When ordered Rb$_{0.5}$K$_{0.5}$CaSb in No. 99 is calculated with HSE06 (remark: doubtful), the directionally averaged hole effective mass (harmonic mean) is 2.061 m₀.